Calculated properties

With HSE06, we obtain for BeZnC (F-43m) a complexity factor of the electrons in HSE06 of 3.4, an electron mass in HSE06, in the lightest direction of 0.34 mₑ, an electron mass in HSE06, in the heaviest direction of 0.34 mₑ, a least vertical distance from the electrons' band to the next, near its edge, in HSE06 of 2.38 eV, an assured complexity factor of the electrons in HSE06 of 3.4 and an assured density-of-states mass of the electrons in HSE06 of 0.76 mₑ.

With HSE06, we obtain for ScAsSe2S (Pnma) a complexity factor of the electrons in HSE06 of 3, an electron mass in HSE06, in the lightest direction of 0.28 mₑ, an electron mass in HSE06, in the heaviest direction of 2.18 mₑ, a least vertical distance from the electrons' band to the next, near its edge, in HSE06 of 0.00 eV, an assured complexity factor of the electrons in HSE06 of 3 and an assured density-of-states mass of the electrons in HSE06 of 1.35 mₑ.

With HSE06, we obtain for HgI2Cl (P1) a complexity factor of the electrons in HSE06 of 1.5, an electron mass in HSE06, in the lightest direction of 0.54 mₑ, an electron mass in HSE06, in the heaviest direction of 5.39 mₑ, a least vertical distance from the electrons' band to the next, near its edge, in HSE06 of 0.59 eV, an assured complexity factor of the electrons in HSE06 of 1.4 and an assured density-of-states mass of the electrons in HSE06 of 1.35 mₑ.

Calculations on GaAlGeSiAs2 (P3m1) with HSE06 yield a complexity factor of the electrons in HSE06 of 7.7, an electron mass in HSE06, in the lightest direction of 0.33 mₑ, an electron mass in HSE06, in the heaviest direction of 0.39 mₑ, a least vertical distance from the electrons' band to the next, near its edge, in HSE06 of 0.40 eV, an assured complexity factor of the electrons in HSE06 of 7.7 and an assured density-of-states mass of the electrons in HSE06 of 1.36 mₑ.

With HSE06, we obtain for 2H-WSe2 a complexity factor of the electrons in HSE06 of 5.7, an electron mass in HSE06, in the lightest direction of 0.48 mₑ, an electron mass in HSE06, in the heaviest direction of 0.49 mₑ, a least vertical distance from the electrons' band to the next, near its edge, in HSE06 of 0.73 eV, an assured complexity factor of the electrons in HSE06 of 5.7 and an assured density-of-states mass of the electrons in HSE06 of 1.55 mₑ.

With HSE06, we obtain for CuZnGePN4 (I-4) a complexity factor of the electrons in HSE06 of 1, an electron mass in HSE06, in the lightest direction of 0.33 mₑ, an electron mass in HSE06, in the heaviest direction of 0.34 mₑ, a least vertical distance from the electrons' band to the next, near its edge, in HSE06 of 0.56 eV, an assured complexity factor of the electrons in HSE06 of 1 and an assured density-of-states mass of the electrons in HSE06 of 0.33 mₑ.

Calculations on GaAlSi2As2 (P6_3mc) with HSE06 yield a complexity factor of the electrons in HSE06 of 14.3, an electron mass in HSE06, in the lightest direction of 0.28 mₑ, an electron mass in HSE06, in the heaviest direction of 0.92 mₑ, a least vertical distance from the electrons' band to the next, near its edge, in HSE06 of 0.00 eV, an assured complexity factor of the electrons in HSE06 of 14.3 and an assured density-of-states mass of the electrons in HSE06 of 2.15 mₑ.

With HSE06, we obtain for Sr3Lu4O9 (R32) a complexity factor of the electrons in HSE06 of 1, an electron mass in HSE06, in the lightest direction of 0.43 mₑ, an electron mass in HSE06, in the heaviest direction of 0.49 mₑ, a least vertical distance from the electrons' band to the next, near its edge, in HSE06 of 1.75 eV, an assured complexity factor of the electrons in HSE06 of 1 and an assured density-of-states mass of the electrons in HSE06 of 0.46 mₑ.

Calculations on alpha-GeSe (Pnma) with HSE06 yield a complexity factor of the electrons in HSE06 of 4.6, an electron mass in HSE06, in the lightest direction of 0.11 mₑ, an electron mass in HSE06, in the heaviest direction of 0.89 mₑ, a least vertical distance from the electrons' band to the next, near its edge, in HSE06 of 0.09 eV, an assured complexity factor of the electrons in HSE06 of 3.9 and an assured density-of-states mass of the electrons in HSE06 of 0.61 mₑ.

Calculations on Al5C3N (P6_3/mmc) with HSE06 yield a complexity factor of the electrons in HSE06 of 3.4, an electron mass in HSE06, in the lightest direction of 0.30 mₑ, an electron mass in HSE06, in the heaviest direction of 0.59 mₑ, a least vertical distance from the electrons' band to the next, near its edge, in HSE06 of 0.06 eV, an assured complexity factor of the electrons in HSE06 of 3.4 and an assured density-of-states mass of the electrons in HSE06 of 0.82 mₑ.

With HSE06, we obtain for BeGaNS (P3m1) a complexity factor of the electrons in HSE06 of 1, an electron mass in HSE06, in the lightest direction of 0.26 mₑ, an electron mass in HSE06, in the heaviest direction of 0.52 mₑ, a least vertical distance from the electrons' band to the next, near its edge, in HSE06 of 1.39 eV, an assured complexity factor of the electrons in HSE06 of 1 and an assured density-of-states mass of the electrons in HSE06 of 0.30 mₑ.

With HSE06, we obtain for SrGeO3 (Pm-3m) a complexity factor of the electrons in HSE06 of 1, an electron mass in HSE06, in the lightest direction of 0.21 mₑ, an electron mass in HSE06, in the heaviest direction of 0.21 mₑ, an assured complexity factor of the electrons in HSE06 of 1 and an assured density-of-states mass of the electrons in HSE06 of 0.20 mₑ.